First-principles data

compound	symmetry	system	method	remark	result
HfO2(-111) (monoclinic, hydroxylated, 2.3 terminal OH + 2.3 bridging OH + 2.3 H2O per nm²)	-	Al atom (in C4H10AlO; bonded to O and C, and to 2 O of the surface) of the adsorbed product of the step O-H* + AlMe2(OiPr) → O-AlMe(OiPr)* + CH4, coverage 0.76 per nm²	r2SCAN ΔSCF on r2SCAN+rVV10 geometries	not checked against measurements; the product may have lower forms	shift in aluminum 2p3/2 binding energy from that of aluminum bonded to O and 2 C in dimethylaluminium isopropoxide vapour -0.60 eV; initial-state part of the Al 2p3/2 shift (relative to Al bonded to O and 2 C in gaseous AlMe2(OiPr)) 0.42 eV; final-state (screening) contribution to the Al 2p3/2 core-level binding-energy shift relative to Al bonded to O and 2 C in gaseous AlMe2(OiPr) -1.02 eV
gaseous Au(PF3)	-	name: (trifluorophosphine)gold	binary-encounter-Bethe (BEB) theory on G0W0 levels//ωB97X-D3(BJ)	not checked against measurements	total cross section for ionization by electron impact at 8 eV 0.137 Å²; total cross section for ionization by electron impact at 10 eV 0.482 Å²; total cross section for ionization by electron impact at 12 eV 0.973 Å²; total cross section for ionization by electron impact at 15 eV 2.25 Å²; total cross section for ionization by electron impact at 20 eV 4.37 Å²; total cross section for ionization by electron impact at 30 eV 7.99 Å²
MnCl2(10-14) facet	-	reaction Mn(OCH3)* + Cl* + CH3OH(g) → Mn(OCH3)2* + HCl(g) at a top Mn atom (originally bonded to 5 Cl), 1.58 nm² cell	r2SCAN+rVV10	not checked against measurements	ΔE of ligand uptake 0.51 eV
amorphous In-Ga-Zn oxide (In:Ga:Zn = 3:1:1)	-	In atom (neighbours O at 2.06, 2.13, 2.13, 2.14 and 2.19 Å; nearest metal In at 3.13 Å; 2.26 Å from the defect) at an O vacancy (charge +2; the missing O was bonded to 2 In and 1 Ga; nearest metals Ga at 2.1 Å, In at 2.2 Å, In at 2.3 Å, In at 3.2 Å and Zn at 3.3 Å)	HSE06 on r2SCAN geometries	such values missed their lab check, which had only other elements; a learned potential made the glass; includes a lasting rearrangement of the glass	C_Q(¹¹⁵In) 318 MHz; asymmetry ηQ of the quadrupole coupling tensor 0.55
ZnInGaO4	R3m	substitutional N on the O site (N(O)), ordered model, (3 Ga + 1 Zn)-coordinated O site, neutral, 1 unpaired electron, 1e20 defects/cm³, 300 K, relaxation-time approximation	HSE06 (partly with r2SCAN force constants) + T-matrix and Boltzmann transport	the same calculation in r2SCAN missed its lab check; leaves out scattering by the defect's spin or reorientation; the real, disordered material conducts heat much less well	phonon mean free path at 50% cumulative thermal conductivity 150 nm
Si0.5Ge0.5(100)(2×1) surface with one chlorine atom bonded to each end of every dimer	-	C atom (in C2H5Zn; bonded to 2 H, C and Zn) of reacted ZnEt2 (split into C2H5ClZn (with Cl from the slab, on Cl) and C2H5 (on Ge)), coverage 0.82 per nm²	r2SCAN+rVV10	one random arrangement of the alloy; other products may be lower	bond distance R(C–H) 1.09 Å; bond distance R(C–C) 1.53 Å; bond distance R(C–Zn) 1.93 Å; height above the topmost non-hydrogen atom of the adsorbate-free surface 2.8 Å
sapphire (Al2O3)	-	Hf-F pair (Hf(Al)–F(O)), charge -1, spin 1/2, about C1 symmetry, nucleus: F with 1 Al at 1.76 Å and 1 Hf at 2.11 Å, part of the defect, 2.11 Å from the atom with the most spin	PBEsol on HSE06 geometries	-	integrated spin magnetization in the atom's Voronoi volume 0.068 electrons
Si2N2O	-	knocked-on nitrogen atom, sinoite structure, axes c < b < a, bonded to 3 Si, 200-atom cell at 0 K, kicked along [0.71 -0.33 1], 32° from pointing at a bonded neighbour, on a line that passes 0.9 Å from the Si atom 1.4 Å ahead	r2SCAN molecular dynamics	-	max. PKA displacement (E_PKA = 29.7 eV) 6.18 Å
Ta	Im-3m	N–vacancy complex, N next to 6 Ta	DFT-r2SCAN	-	q_Bader(N) -1.77 e; Bader atomic volume of nitrogen 9.6 Å³
otherwise H-terminated Ge(001)-(2×1)	-	reaction Si3H8(g) → SiH(SiH3)2* + H* (dissociative adsorption; SiH(SiH3)2 goes to the Ge atom and H to the Sn atom) at the two atoms of one dimer (bare Ge and bare Sn), 2.56 nm² cell	transition-state theory on r2SCAN+rVV10	this method missed its lab check on barriers; a lower path may exist	log10 of the reaction rate per free site in s⁻¹ from the gas at 1 Torr and 300 °C -0.7; log10 of the reaction rate per free site in s⁻¹ from the gas at 1 Torr and 400 °C -0.4; log10 of the reaction rate per free site in s⁻¹ from the gas at 1 Torr and 500 °C -0.2; log10 k (s⁻¹) for barrier crossing from the adsorbed state, 300 °C 6.5; log10 k (s⁻¹) for barrier crossing from the adsorbed state, 400 °C 7.4; log10 k (s⁻¹) for barrier crossing from the adsorbed state, 500 °C 8.1
c-BN	-	O-C pair (O(N)–C(B)), in its lowest form at each charge	DD-r2SCAN	not checked against measurements	ΔV_rel (q = -1, EF = EV) 6.1 Å³; trace of the relaxation volume tensor for q = -1, EF at the CBM 5.5 Å³; lowest (most negative or least positive) strain derivative of the formation energy among defect orientations, (001) biaxial tension, charge state -1, Fermi level at the valence band maximum -351 meV/%; (dE_f/dε_∥)_max over orientations, (001) biaxial strain, tension positive, q = -1, EF = E_VBM -30 meV/%; strain derivative of the defect formation energy for uniaxial stress along [110] (tensile strain positive), charge state -1, EF at the VBM, minimum over defect orientations -251 meV/%; max ∂E_form/∂ε for [110] uniaxial stress, tension positive, maximum taken over orientations, charge state q = -1, εF = VBM 74 meV/%
Cl-terminated Si(100)-(2×1) (one Cl per dimer atom)	-	etch step (*Si)2(*SiCl)Si• + Cl2(g) → (*Si)2(*SiCl)SiCl + Cl(g) (the dangling bond taking Cl from Cl2), 1.18 nm² cell	rev-vdW-DF2//r2SCAN+rVV10	not checked against measurements; a state is metallic, and so sensitive to the k-mesh; the by-product is still bonded	energy required to desorb the volatile reaction product 1.38 eV
4H-SiC	P63mc	Ga-Cl pair (Ga(Si)–Cl(C)), 4H polytype, charge -2, C1 symmetry, atom: the defect's Cl, with 3 Si and 1 Ga as neighbours	DFT-r2SCAN	-	single-atom spring constant k_max along the stiffest direction with all other atoms clamped 13.8 eV/Å²; intermediate principal value of the onsite force-constant tensor Φii (all other atoms clamped) 11.0 eV/Å²; smallest eigenvalue of the on-site force-constant matrix with all other atoms held fixed 7.17 eV/Å²
(Ca, Si)-codoped w-Al0.75Sc0.25N with Ca on 4.17% and Si on 4.17% of cation sites	-	stress-free, one quasi-random Al32Sc12Si2Ca2N48 cell, lowest unconstrained path found for polarization reversal in 48 formula units	DFT (LDA)	not checked against measurements	ferroelectric switching energy barrier 74.1 meV per formula unit
α-quartz SiO2	-	S-As pair (S(O)–As(Si)), charge 0, spin 1/2, about C1 symmetry, nucleus: Si with 4 O at 1.61 to 1.62 Å, 3.96 Å from the atom with the most spin	DFT-HSE06	the isotropic part lacks core polarization	A_iso(²⁹Si) -11.6 MHz; axial spin-dipolar term b of the ²⁹Si A-tensor (A∥ = a_iso + 2b) -0.79 MHz
Na at the Σ5 (310)/[001] symmetric tilt GB in body-centred cubic Mo	-	substituting on the most compressed Mo site, one solute atom per 0.78 nm²	DFT-r2SCAN	this method missed its lab check	segregation energy ΔE_seg from a bulk Mo substitutional site (negative if bound) 0.05 eV